At the HSE06 level, a neutral Pd vacancy (site 3 of 5) in NbPd14Zn (P4/mmm) (32-atom cell, from the pure elements) (remark: doubtful: it includes the strain energy of another functional's geometry) shows a defect formation enthalpy ΔH_f of 1.58 eV.